We ran PBE on the GeSi3C(010) surface (Cm) (film 3.5 angstroms in thickness) and found that its ionization energy is 5.10 eV.